First-principles data

Calculations on Pb2SrIrO6 in Fm-3m with PBE (remark: doubtful: it includes the strain energy of another functional's geometry) yield a heat of formation of -1.18 eV/atom.